First-principles data

[r2SCAN] C1 Hf1 (#225), platinum impurity atoms dissolved, chemical potentials bounded by the elemental phases or spontaneous vacancy formation, competing compounds not considered (remark: this method missed its lab check): equilibrium activation energy of diffusion by C vacancies, from its most stable site (Hf-rich) = 3.88 eV, equilibrium activation energy of diffusion by C vacancies, from its most stable site (C-rich) = 6.27 eV